DFT results

GeSe (Pmma, #51) | HSE06+D3(BJ) (remark: doubtful: it includes the strain energy of another functional's geometry) | ΔHf: -0.17 eV per atom [expt.: GeSe (Pnma): formation enthalpy -50.3 kJ/mol, or -0.26066 eV/atom (298.15 K)]